DFT results

formula & space group & system & theory & result \\
\hline
GeSiC2 & P-4m2 & -1% biaxial strain in the (100) plane & GFN1-xTB (tight binding) & volume 11.6 Å³ per atom \\
antifluorite sodium telluride & - & under 4.5 GPa & DFT-PBEsol & lowest optical phonon at the zone centre (negative if imaginary) 184.4 cm⁻¹; mean lattice thermal conductivity at 300 K 7.420 W/(m K); mean lattice thermal conductivity at 300 K with a single isotope of each element 7.592 W/(m K) \\